DFT results

Task: estimate the PET-MAD-S 1.6+D3(BJ) (machine-learned potential) result for Ge3Hf3N8 in C2.
Answer: bulk modulus B 154 GPa

Q: What does DFT-PBEsol give for Al4CdPt (11-20) in R-3m (4.3 Å thick)?
A: The surface energy is 1.15 J m-2.

Q: What does DFT-PBE give for orthorhombic NiGe (100) (10.8 Å thick)?
A: The surface energy is 1.70 J m-2.

Task: estimate the DFT-PBE result for Pb10S8TeSe in P-1.
Answer: formation energy -0.52 eV/atom

Q: What does DFT-r2SCAN give for substitutional antimony on the germanium site (Sb_Ge) (4-fold site) in Ge3C in C2/m (16.7% Sb substitution)?
A: The electronic DOS in a window of about ±0.4 eV centered on the Fermi energy is 0.144 states/eV per atom.

Q: What does DFT-PBE give for the (001) surface of heideite (Ti2FeS4) (15.8 Å thick)?
A: The average nearest-neighbour interatomic distance is 2.376 Å, the z_max − z_min of the slab's atomic positions is 13.79 Å and the minimum distance between any two atoms is 2.282 Å.

Task: estimate the DFT (LDA) result for a neutral missing sodium atom (v_Na) (site 1 of 2) in Na2H6SeSO10 in P1 (40-atom supercell, referenced to the pure elements) (remark: doubtful: it includes the strain energy of another functional's geometry).
Answer: defect formation energy 6.03 eV

Task: estimate the DFT-r2SCAN result for substitutional nitrogen on the oxygen site (N_O) in PbSb2O6-type CaSb2O6 in P-31m (4.17% N substitution).
Answer: calculated maximum bandgap in the neighbourhood of the Fermi energy 2.215 eV and calculated energy gap between occupied and unoccupied states 2.215 eV
Measurements on undoped CaSb2O6 (layered structure, P-31m) find a band gap of 3.6 eV.

Q: What does PW91 give for a neutral missing lithium atom (v_Li) (next to 4 As and 4 Li) in Li3As in Fm-3m (64-atom host supercell, Li-rich regime) (remark: doubtful: it includes the strain energy of another functional's geometry)?
A: The defect formation energy is 0.73 eV.

Task: estimate the DFT (LDA) result for a 2D sheet of α-TiBr3 (2-layer stack).
Answer: magnetization M 0.25 Bohr magnetons per atom

Task: estimate the DFT-PBE result for a neutral missing oxygen atom (v_O) (site 6 of 7) in InScSiGeO7 in P1 (33-atom supercell, referenced to the pure elements).
Answer: defect formation energy 5.14 eV

Q: What does DFT-PBEsol give for Sc4AlInN6 in Cmmm (remark: doubtful)?
A: The hole effective mass (harmonic mean over directions) is 0.354 m_e.

Q: What does DFT-PBE give for a neutral Ge vacancy (site 5 of 5) in SnGe5 in P3m1 (24-atom cell, Ge-rich)?
A: The defect formation energy is 1.36 eV.

Task: estimate the HSE06@PBE result for a neutral phosphorus-on-gallium antisite defect (P_Ga) in AlGaPSb in Pmm2 (cell size N_atoms = 32).
Answer: calculated maximum bandgap in the neighbourhood of the Fermi energy 0.670 eV and calculated energy gap between occupied and unoccupied states 0.670 eV

Q: What does DFT-PBE give for InGa3 in Pmmm?
A: The electronic DOS in a window of about ±0.4 eV centered on the Fermi energy is 0.415 states/eV per atom.

Task: estimate the DFT-PBEsol result for ordered CdS0.5Se0.5 (110) in P4/mmm (11.1 Å thick) (remark: doubtful).
Answer: electronic DOS in a window of about ±0.2 eV centered on the Fermi energy 0.099 states/eV per atom

Task: estimate the DFT-PBEsol result for a neutral missing magnesium atom (v_Mg) in a sheet of MgI2 (36-atom host supercell, I-rich regime).
Answer: defect formation energy 1.26 eV

Q: What does DFT-PBEsol give for the (001) surface of ZnSn2O5 in Cmcm (10.3 Å film)?
A: The surface energy is 1.68 J m-2.

Q: What does r²SCAN+rVV10 give for ScYN2 (110) in P4/mmm (4.7 Å thick)?
A: The calculated minimum direct band gap is 0.804 eV.

Task: estimate the DFT-PBE result for PdAs2 (001) in C2/c (8.0 Å thick).
Answer: electron work function 4.66 eV

Task: estimate the LAK result for zincblende BAs (110) (6.8 Å thick).
Answer: IP 5.53 eV

Q: What does DFT (LDA) give for a neutral S vacancy (site 2 of 6) in Mo4S6SeTe in P3m1 (36-atom cell, from the pure elements) (remark: doubtful: it includes the strain energy of another functional's geometry)?
A: The defect formation energy is 3.46 eV.

Task: estimate the MACE-MPA-0+D3(BJ) (machine-learned potential) result for the (010) surface of Ge2SiN4 in P21/m (6.1 Å film).
Answer: surface energy 2.25 J m-2

Q: What does DFT-r2SCAN give for a neutral tellurium-on-selenium antisite defect (Te_Se) in a sheet of Zr2S2SeTe (36-atom supercell, referenced to the pure elements) (remark: doubtful: it includes the strain energy of another functional's geometry)?
A: The defect formation energy is 0.81 eV.